Simulation summary

r²SCAN-L run on SbS [#164], bismuth incorporated on the antimony sublattice (Bi_Sb) (site 2 of 3), 1 in every 18 substituted (remark: doubtful: it includes the strain energy of another functional's geometry) finished: substitutional energy = -0.72 eV
DFT (PBEsol) run on W2FeB2 [#127], nickel incorporated on the iron sublattice (Ni_Fe), 1 in every 6 substituted finished: substitutional energy = 0.12 eV
MACE-MPA-0 (machine-learned potential) run on 1T-TiTe2, indium incorporated on the titanium sublattice (In_Ti), 1 in every 9 substituted (remark: doubtful: it includes the strain energy of another functional's geometry) finished: substitutional energy = 2.28 eV
DFT (r2SCAN) run on Pb4SSe3 [P-1], Sb substituting for S, 1 in 4 (remark: doubtful) finished: substitutional energy = 2.12 eV
hybrid DFT (HSE06) run on AuSb [#62], bismuth incorporated on the antimony sublattice (Bi_Sb), 1 in every 16 substituted (remark: doubtful: it includes the strain energy of another functional's geometry) finished: substitutional energy = 0.00 eV
DFT (PBEsol) run on Sc3Cu4Si4 [#12], lead incorporated on the silicon sublattice (Pb_Si) (3-fold site), 1 in every 12 substituted finished: substitutional energy = 1.77 eV
SevenNet-l3i5 (machine-learned potential) run on Ti2Co3Si [#194], manganese incorporated on the titanium sublattice (Mn_Ti), 1 in every 12 substituted finished: substitutional energy = 1.10 eV
hybrid DFT (HSE06) run on Y2SnN [P63/mmc], C substituting for N, 1 in 8 finished: substitutional energy = 2.13 eV
mBEEF run on In3GaPSb3 [#160], tellurium incorporated on the phosphorus sublattice (Te_P), 1 in every 4 substituted (remark: doubtful: it includes the strain energy of another functional's geometry) finished: substitutional energy = 0.01 eV
MACE-MPA-0 (machine-learned potential) run on CaC2-III [#12], germanium incorporated on the carbon sublattice (Ge_C) (4-fold site), 1 in every 48 substituted finished: substitutional energy = 2.50 eV
BEEF-vdW run on MAX-phase Ti2GaN, silver incorporated on the titanium sublattice (Ag_Ti), 1 in every 16 substituted (remark: doubtful: it includes the strain energy of another functional's geometry) finished: substitutional energy = 3.39 eV
hybrid DFT (HSE06) run on AlB2 [#191], manganese incorporated on the aluminum sublattice (Mn_Al), 1 in every 24 substituted (remark: doubtful) finished: substitutional energy = -0.54 eV
DFT (PBEsol) run on alpha-ThSi2-type LaGe2, silicon incorporated on the germanium sublattice (Si_Ge), 1 in every 20 substituted finished: substitutional energy = 0.09 eV
hybrid DFT (HSE06) run on monoclinic YNbO4, silicon incorporated on the niobium sublattice (Si_Nb), 1 in every 4 substituted (remark: doubtful: it includes the strain energy of another functional's geometry) finished: substitutional energy = 3.63 eV
WC run on Ag2ZnAlTe4 [I-4], In substituting for Al, 1 in 4 (remark: doubtful: it includes the strain energy of another functional's geometry) finished: substitutional energy = 0.33 eV
PET-OMat-S (machine-learned potential) run on Ni2AuIn2 [#156], cadmium incorporated on the gold sublattice (Cd_Au) (6-fold site), 1 in every 6 substituted finished: substitutional energy = -0.08 eV
r²SCAN+SOC run on Y3Pt2Si3 [#63], arsenic incorporated on the silicon sublattice (As_Si) (9-fold site), 1 in every 18 substituted (remark: doubtful: it includes the strain energy of another functional's geometry) finished: substitutional energy = -0.72 eV
DFT (r2SCAN) run on TiVRhGa [#216], ruthenium incorporated on the rhodium sublattice (Ru_Rh), 1 in every 8 substituted finished: substitutional energy = 0.54 eV
hybrid DFT (HSE06) run on WMoRhAl5 [P4/mmm], Zn substituting for Al (next to 6 Al, 2 Mo, 2 Rh and 2 W), 1 in 20 finished: substitutional energy = 0.75 eV
r²SCAN+SOC run on LaY2ScP4 [#10], silicon incorporated on the phosphorus sublattice (Si_P) (next to 1 La, 2 Sc and 3 Y), 1 in every 16 substituted finished: substitutional energy = 2.80 eV
DFT (PBEsol) run on TaRe3S4Te4 [R3m], Sb substituting for S (next to 3 Re), 1 in 16 finished: substitutional energy = 1.76 eV
PET-MAD-S 1.6 (machine-learned potential) run on MgGeAs2 [I-42d], Mo substituting for Mg, 1 in 8 finished: substitutional energy = 3.29 eV
DFT (r2SCAN) run on SrCuAs [#194], zinc incorporated on the copper sublattice (Zn_Cu), 1 in every 8 substituted finished: substitutional energy = 0.50 eV
r²SCAN+rVV10 run on Li2YScSe4 [#10], lead incorporated on the scandium sublattice (Pb_Sc), 1 in every 4 substituted finished: substitutional energy = 4.57 eV
DFT (r2SCAN) run on Y2Co2Zn [#71], copper incorporated on the cobalt sublattice (Cu_Co), 1 in every 12 substituted (remark: doubtful) finished: substitutional energy = -1.02 eV
MACE-MPA-0 (machine-learned potential) run on Cd3HgS3Se [#160], bismuth incorporated on the mercury sublattice (Bi_Hg), 1 in every 4 substituted finished: substitutional energy = 0.44 eV
DFT (PBEsol) run on GeSi3C3Sn [#5], nitrogen incorporated on the carbon sublattice (N_C) (site 4 of 4), 1 in every 12 substituted (remark: doubtful: this method may have relaxed the cell to another structure than the given one) finished: substitutional energy = -0.34 eV
hybrid DFT (HSE06) run on HfTa2TiSe8, bromine incorporated on the selenium sublattice (Br_Se) (site 1 of 8) in a sheet, 1 in every 32 substituted (remark: doubtful: it includes the strain energy of another functional's geometry) finished: substitutional energy = -0.77 eV
MS-B86bl run on YScIn6 [P4/mmm], Pb substituting for In (next to 8 In and 4 Y), 1 in 24 (remark: doubtful: it includes the strain energy of another functional's geometry) finished: substitutional energy = 0.22 eV
DFT (r2SCAN) run on Ba2Sc2O5 [#55], sulfur incorporated on the oxygen sublattice (S_O) (site 2 of 3), 1 in every 20 substituted finished: substitutional energy = 3.11 eV
r²SCAN-L run on InAl5N4As2 [#146], boron incorporated on the aluminum sublattice (B_Al) (site 2 of 3), 1 in every 10 substituted (remark: doubtful: it includes the strain energy of another functional's geometry) finished: substitutional energy = 3.18 eV
DFT (r2SCAN) run on half-Heusler TiPtGe [#216], magnesium incorporated on the germanium sublattice (Mg_Ge), 1 in every 8 substituted finished: substitutional energy = 1.78 eV